First-principles data

HfI₄/Si(100)-(2×1) with OH and H on opposite ends of each dimer and every OH on the same side of the row, intact molecule, surface coverage 0.85 nm^-2 by r2SCAN+rVV10 → shortest adsorbate–surface Hf–O distance 2.17 angstrom, shortest donor-H-to-acceptor distance in O-H···I hydrogen bonds from the surface 2.64 angstrom, largest change in Hf-I bond length on adsorption 0.153 angstrom
Hf(NEtMe)4 adsorbed on bare α-Al2O3(0001), intact molecule, surface coverage 0.73 nm^-2 by r2SCAN+rVV10 → shortest adsorbate–surface Hf–O distance 2.38 angstrom, shortest adsorbate–surface N–Al distance 1.89 angstrom, largest change in Hf-N bond length on adsorption 0.322 angstrom, largest change in C-N bond length on adsorption 0.060 angstrom, largest change in C-H bond length on adsorption -0.022 angstrom
HfI₄ adsorbed on TiN(111) whose next N layer is made up entirely of O, with one H per three O, attached to O, intact molecule, surface coverage 1.08 nm^-2 by r2SCAN+rVV10 (remark: an idealized termination) → shortest adsorbate–surface Hf–O distance 2.02 angstrom, shortest donor-H-to-acceptor distance in O-H···I hydrogen bonds from the surface 2.29 angstrom, largest change in Hf-I bond length on adsorption 0.167 angstrom
Hf(OtBu)4 adsorbed on Mo(110), with half a layer of O in threefold hollows (2×1), coverage 0.55 per nm², intact by rev-vdW-DF2 (remark: at best metastable, as a reacted form is lower in r2SCAN+rVV10) → shortest adsorbate–surface Hf–O distance 2.11 angstrom
HfCl₄ on Pt(111) bearing a (2×2) quarter layer of O at fcc sites, intact molecule, surface coverage 0.94 nm^-2 by rev-vdW-DF2 (remark: a bond of the surface opens) → shortest adsorbate–surface Hf–O distance 1.88 angstrom
Hf(OEt)4 adsorbed on bare Cu2O(111), coverage 0.81 per nm², intact by r2SCAN+rVV10 → shortest adsorbate–surface Hf–O distance 2.10 angstrom, shortest adsorbate–surface O–Cu distance 1.86 angstrom, largest change in Hf-O bond length on adsorption 0.205 angstrom, largest change in C-O bond length on adsorption 0.047 angstrom
HfCl₄/a-SiO₂ (dried surface, strained exposed Si, 1.4 free OH nm⁻²), intact molecule, surface coverage 0.69 nm^-2 by r2SCAN+rVV10 (remark: one small patch, and a learned potential made the glass; the surface is metastable, as it has a lower form; at best metastable, as a reacted form is lower in r2SCAN+rVV10) → shortest adsorbate–surface Hf–O distance 2.29 angstrom, shortest donor-H-to-acceptor distance in O-H···Cl hydrogen bonds from the surface 2.40 angstrom, largest change in Hf-Cl bond length on adsorption 0.060 angstrom
HfI₄ adsorbed on W(110)-(2×1)-O with 0.5 ML O in threefold hollows, intact molecule, surface coverage 0.88 nm^-2 by rev-vdW-DF2 → shortest adsorbate–surface Hf–O distance 2.04 angstrom